r²SCAN predicts that the (110) face of CaCu2ZrO4 (#57) has a surface energy σ of 0.78 J m-2.
r²SCAN+rVV10 predicts that the (112) surface of CuAl2PN4 (I-42m) (remark: may be polar) has a surface energy σ of 2.83 J m-2.
r²SCAN gives the (11-21) surface of Sc6FePd2 (P-62m) a surface energy σ of 1.30 J m-2.
r²SCAN+rVV10 predicts that the (110) face of B1 PbS has a surface energy σ of 0.47 J m-2.
r²SCAN predicts that the (111) face of ZrInAl2 (#123) has a surface energy σ of 0.73 J m-2.
r²SCAN predicts that the (-211) face of Li2MgGa4Te8 (#1) has a surface energy σ of 0.36 J m-2.
r²SCAN+U predicts that the (010) surface of Co2O3 (Pbcn) (no spin) has a surface energy σ of 2.51 J m-2.
r²SCAN+rVV10 gives the (4-3-11) surface of Lu3Pd4 (R-3) a surface energy σ of 1.59 J m-2.
r²SCAN predicts that the (101) face of YNiTl (#51) (spin polarization neglected) has a surface energy σ of 1.12 J m-2.
r²SCAN predicts that the (111) face of KSn2I4Br (#14) (remark: perhaps lowered by a distortion) has a surface energy σ of 0.10 J m-2.
r²SCAN+rVV10 gives the (210) face of TiNb3S6 (#51) a surface energy σ of 1.30 J m-2.
r²SCAN gives the (100) face of MoAlSi (#5) a surface energy σ of 2.30 J m-2.
r²SCAN gives the (100) face of CaAlRhO4 (#62) a surface energy σ of 1.58 J m-2.
r²SCAN gives the (001) face of RuAsP (#14) a surface energy σ of 1.49 J m-2.
r²SCAN predicts that the (111) face of AgBi5Ta4O18 (#8) has a surface energy σ of 0.89 J m-2.
r²SCAN predicts that the (001) face of ZrPt8Si4 (#139) (remark: perhaps lowered by a distortion) has a surface energy σ of 0.99 J m-2.
r²SCAN gives the (100) face of Sc2Ir3Ga (#65) a surface energy σ of 2.04 J m-2.
r²SCAN predicts that the (110) face of TaSbO5 (#9) has a surface energy σ of 1.33 J m-2.
GGA-PBEsol gives the (10-12) face of La3Mg3Ni2Al (#189) (spin polarization neglected) a surface energy σ of 0.94 J m-2.
r²SCAN+rVV10 predicts that the (001) face of Cs12Zn5GeSe12 (#1) has a surface energy σ of 0.27 J m-2.
r²SCAN predicts that the (111) surface of ScCo2 (Fd-3m) has a surface energy σ of 2.01 J m-2.
r²SCAN gives the (112) face of Mn2Al2Ge (#129) a surface energy σ of 1.34 J m-2.
r²SCAN predicts that the (20-1) surface of Nd7ThRu8O24 (Pm) has a surface energy σ of 1.50 J m-2.
r²SCAN predicts that the (131) face of ScNi3 (#63) has a surface energy σ of 2.15 J m-2.
r²SCAN gives the (201) face of AcPt2As2 (#62) (remark: perhaps lowered by a distortion) a surface energy σ of 0.90 J m-2.
r²SCAN gives the (0001) surface of ThRuGaH2 (P63/mmc) a surface energy σ of 1.35 J m-2.
r²SCAN+rVV10 gives the (001) face of Cs2CaSnBr6 (#14) a surface energy σ of 0.25 J m-2.
r²SCAN gives the (0001) face of Sc3AlN2 (#194) a surface energy σ of 1.84 J m-2.
r²SCAN+rVV10 predicts that the (100) face of K2(SH)(SeH) (#6) (alternative slab cut) has a surface energy σ of 0.20 J m-2.
r²SCAN gives the (310) surface of spinel ZnIn2O4 (Fd-3m) (remark: may be polar) a surface energy σ of 1.34 J m-2.
r²SCAN+rVV10 predicts that the (101) face of Ba2PtH4 (#139) has a surface energy σ of 0.68 J m-2.
r²SCAN predicts that the (100) surface of Na8Al6HSi6O26F (P1) (remark: may be polar) has a surface energy σ of 1.24 J m-2.